DFT results

GGA-PBE predicts that Ti<sub>4</sub>TaGa<sub>4</sub>Al in C2/m, No. 12 has a volume of 16.0 Å³/atom.

GGA-PBEsol predicts that Fe<sub>2</sub>Co<sub>3</sub>Ni<sub>3</sub> in P-4m2, No. 115 (+1.5% biaxial strain in the (001) plane) has a strain normal to the (001) plane of -1.849 %.